Calculated properties

We ran DFT-HSE06 on Se-site P (next to 3 Sb) in ordered GeSb2Se1.5Te2.5 (space group Cm, monoclinic) (1 out of 9) (remark: doubtful: it includes the strain energy of another functional's geometry) and found that its substitution energy is 0.97 eV. We ran r2SCANh on In6GaAs2Sb5 (space group R3m, rhombohedral) and found that its theoretical gap between filled and empty levels is 0.094 eV.